With r2SCAN meta-GGA, we obtain for CrIr5 (space group Cmmm) a reflectance at 450 nm of 69 %, a reflectance at 550 nm of 69 %, a reflectance at 633 nm of 70 % and a reflectance at 650 nm of 70 %. Calculations on MgNi₂Sn (space group #194) with r2SCAN meta-GGA yield a ⟨q_Bader⟩(Mg) of 1.58 e, a ⟨q_Bader⟩(Ni) of -0.76 e and a ⟨q_Bader⟩(Sn) of -0.06 e.